Simulation summary

binary-encounter-Bethe (BEB) theory on Hartree-Fock orbitals with an ωB97M-V threshold run on gaseous GaCl3(py), name: trichloro(pyridine)gallium (remark: not checked against measurements) finished: total electron-impact ionization cross section at 12 eV = 0.250 Å², total electron-impact ionization cross section at 15 eV = 2.83 Å², total electron-impact ionization cross section at 20 eV = 7.69 Å², total electron-impact ionization cross section at 30 eV = 14.8 Å², total electron-impact ionization cross section at 50 eV = 21.1 Å², total electron-impact ionization cross section at 70 eV = 22.5 Å²
HISS run on threefold-coordinated Si atom with one dangling bond and three Si neighbours, near the interface between Si₂N₂O and Si(001), 1.0 Å into the Si from interface 2, total charge 0, reaction: Si• + H2 → Si-H + H (remark: one path at one site in one model; the released atom ends up bonded, not free; an end point may not be fully relaxed; the same calculation in HSE06 missed its lab check) finished: forward barrier = 0.88 eV
RPBE ΔSCF on r²SCAN+rVV10 geometries run on clean (111) surface of iridium, I atom (bonded to 3 Ir of the surface) of reacted HI (split into I (on Ir) and H (on Ir)), adsorption density 0.98 nm⁻² (remark: its lab check passed, but had no case like this; other products may be lower) finished: core-level I 3d5/2 binding energy (from the Fermi level, calibrated to one measured line) = 619.99 eV
B2GP-PLYP-D3(BJ)//ωB97X-D3(BJ) run on gas-phase dissociative electron attachment e⁻ + ZnMe(OSiH3) → ZnMe + SiH3O⁻ (remark: not checked against measurements) finished: thermochemical threshold energy at 0 K = 1.55 eV
rev-vdW-DF2 run on CCHCHCCHCHCH₂CO on Rh(211) finished: net Bader charge on the adsorbate = -0.96 e, work function change on adsorption (one adsorbate per 1.07 nm²) = -0.65 eV, highest harmonic wavenumber of the adsorbate = 3038 cm-1
optB88-vdW//rev-vdW-DF2 run on loss of one F ligand from Al(N(CH₃)₂)F₂* to form Al(N(CH₃)₂)F* and F* on RuAl(100) with Al termination (remark: the same calculation in rev-vdW-DF2 missed its lab check) finished: activation barrier from the adsorbed reactant = 1.07 eV, energy of the transition state relative to the gas-phase reactant = -1.97 eV
DFT (r2SCAN) run on scandium-doped R3m InGaZnO₄ with a dopant concentration of 3.1×10²¹ cm⁻³ (25% of the indium sites), host crystal with unmixed Ga and Zn layers at its undoped r2SCAN lattice constants, regularly spaced neutral dopants, without spin-orbit effects (remark: not checked against measurements) finished: number of free carriers per dopant in the host's bands = 0.00
LAK + Landauer transport run on asymmetric Σ3 (778̄)/(1̄1̄4) grain boundary with a [11̄0] tilt axis in bcc Ta (remark: the same calculation in r2SCAN missed its lab check) finished: specific resistance = 0.477 fΩ m², mean electron reflection probability (incident from the (77-8) grain) = 43.2 %, mean electron reflection probability (incident from the (-1-14) grain) = 44.9 %, Landauer conductance per area = 0.9244 ×10¹⁵ S/m²
DFT (r2SCAN) run on amorphous phase of In-Ga-Zn-O with 3:1:2 cation stoichiometry, O atom (bonded to 2 In, 1 Ga and 1 Zn; 3.12 Å from the defect) at interstitial H (charge +1; as a hydroxyl; nearest metals In at 2.6 Å, In at 2.7 Å, Ga at 2.9 Å, In at 3.0 Å and Ga at 3.1 Å) (remark: such values missed their lab check; a learned potential made the glass) finished: quadrupole coupling C_Q of ¹⁷O = 1.53 MHz, field-gradient asymmetry η = 0.56
HSE06 on r²SCAN geometries run on a-InGaO (In:Ga = 3:1), O atom (bonded to 1 In and 2 Ga; 3.01 Å from the defect) at an O vacancy holding one H (charge +1; as H on metal; the missing O was bonded to 2 In and 1 Ga; nearest metals Ga at 1.8 Å, In at 2.6 Å, In at 2.6 Å, Ga at 2.9 Å and In at 3.6 Å) (remark: such values missed their lab check; a learned potential made the glass) finished: quadrupole coupling C_Q of ¹⁷O = 5.37 MHz
B2GP-PLYP-D3(BJ)//ωB97X-D3(BJ) run on gaseous RuCpCl(CO), name: carbonylchloro(cyclopentadienyl)ruthenium (remark: not checked against measurements) finished: vertical ionization energy = 8.26 eV, adiabatic ionization energy = 7.99 eV, vertical electron affinity = 1.40 eV, adiabatic electron affinity = 1.77 eV, anion vertical detachment energy = 2.04 eV
RPBE + transition-state theory with a kT/h prefactor run on Si-centred dangling bond with O₂Si back-bonds near the interface of SiO₂ on Si(001), model #2, 0.9 Å into the amorphous SiO2 from interface 1, total charge 0, reaction: Si• + HF → Si-F + H (remark: one path at one site in one model; a route with other bond changes is lower; the released atom ends up bonded, not free; an end point may not be fully relaxed; more than one step, with one saddle converged; not checked against measurements) finished: log10 of the zero-point-corrected forward rate per second (at 125 °C) = 4.5, log10 of the zero-point-corrected forward rate per second (at 400 °C) = 8.1